First-principles data

- orthorhombic AlGa₂N₂P (Imm2, orthorhombic): TASK average electron effective mass 0.21 mₑ
- tetragonal CdNaCsTe₂ (I4̄m2, tetragonal): DFT (r2SCAN) average electron effective mass 0.20 mₑ
- tetragonal ScRbO₂ (I4̄2d, tetragonal): N12 average electron effective mass 0.48 mₑ
- tetragonal SnGa₂ZnN₄ (I4̄, tetragonal): DFT (PBEsol) average electron effective mass 0.09 mₑ